First-principles data

compound  space group  case  method  remark  ΔHf [eV atom⁻¹]  lab value
Cu2InAlTe4  I-4  -  LDA  -  -0.26  -
MgSnN2  R3m  -  PET-MAD-S 1.6 (machine-learned potential)  -  -0.40  -
RuCoNiSi6  Imm2  -  LDA  doubtful: it includes the strain energy of another functional's geometry  -0.47  -
Sn2CGe  P3m1  -  PET-OMat-S (machine-learned potential)  -  0.53  -
ordered In0.5Ga0.5As  P3m1  -  r2SCAN  -  -0.38  -
K6NI3  Fm-3m  -  optB88-vdW  doubtful: it includes the strain energy of another functional's geometry  -0.94  -
Fe2PtNi5  Pmmm  -  PBEsol  -  -0.11  -
MgCdZnTe3  P3m1  -  PBEsol  -  -0.51  -
HfMoRu2N2  P4mm  -  LDA  -  -0.05  -
HfZr2SiO8  Pmm2  -  RPBE  doubtful: it includes the strain energy of another functional's geometry  -2.87  -
ordered CdS0.5Se0.5  P3m1  P3m1 chemical order, 17% hetero-pairs  MACE-MPA-0 (machine-learned potential)  -  -0.64  -
HfTa2C3  Cmcm  -  PBEsol  -  -0.81  -
WReSe4  P-6m2  -  r2SCAN  doubtful: it includes the strain energy of another functional's geometry  -0.35  -
CdZnSeTe  P3m1  -  PBEsol  -  -0.42  -
B20 NiSi  P213  -  LDA  -  -0.52  NiSi (Pnma): formation enthalpy -0.447 eV/atom (298 K)
TiMoAl2  P4/mmm  -  BLYP  -  -0.24  -
Cs3ZnCl5  I4/mcm  -  RPBE  doubtful: it includes the strain energy of another functional's geometry  -1.70  -
Ti2MoC2Si  P6_3mc  -  PET-MAD-S 1.6 (machine-learned potential)  -  -0.75  -
MgHgBi  F-43m  -  PBEsol+SOC  -  -0.06  -
Sc2Ga2Al3N7  Cm  -  PW91  doubtful: it includes the strain energy of another functional's geometry  -1.23  -
In3AlSb3As  R3m  -  PET-MAD-S 1.6 (machine-learned potential)  -  -0.27  -
GeBi2Te4  I-4m2  -  r2SCAN  doubtful: it includes the strain energy of another functional's geometry  -0.05  GeBi2Te4 (R-3m): formation enthalpy -149.8 kJ/mol (298 K, EMF)
rutile iron(II) fluoride  -  -  PBEsol  -  -1.82  formation enthalpy -168 kcal/mol (rutile)
TlCoO2  Pna2_1  -  PBE+U  -  -1.06  -